First-principles data

Ga8N3P3Sb2 (Pm), neutral Ga vacancy (site 2 of 8), 32-atom cell by v2-sregTM → electronic DOS in a window of about ±0.4 eV centered on the Fermi energy 0.128 states/eV per atom
Mg7Pt2Au2 (No. 44), Li substitutional on Mg (next to 1 Au, 8 Mg and 3 Pt), 7.14% Li by vdW-DF3-opt2 → electronic DOS in a window of about ±0.4 eV centered on the Fermi energy 0.337 states/eV per atom
YScRhNi (No. 216) by BEEF-vdW → electronic DOS in a window of about ±0.4 eV centered on the Fermi energy 0.640 states/eV per atom
PdCuF6 (No. 148), Cd substitutional on Cu, 1 in 4 by BEEF-vdW → electronic DOS in a window of about ±0.4 eV centered on the Fermi energy 0.263 states/eV per atom, spin polarization ratio near the Fermi energy -85.93 %, total spin moment ms of the cell 3 Bohr magnetons, largest local magnetic moment (spin contribution) 0.722 Bohr magnetons
Ni2AuSe3 (No. 164), In substitutional on Au, 1 in 6 by LDA → electronic DOS in a window of about ±0.4 eV centered on the Fermi energy 0.340 states/eV per atom
ordered InAs0.25Sb0.75 (No. 156), neutral In antisite on the Sb site (site 1 of 3), 32-atom cell by PBEsol → electronic DOS in a window of about ±0.4 eV centered on the Fermi energy 0.183 states/eV per atom
Nb3WSeTe7 (No. 8) by rev-vdW-DF2 → electronic DOS in a window of about ±0.4 eV centered on the Fermi energy 0.639 states/eV per atom
Mg6Rh2Pt (No. 164) by MS-PBEl → electronic DOS in a window of about ±0.4 eV centered on the Fermi energy 0.317 states/eV per atom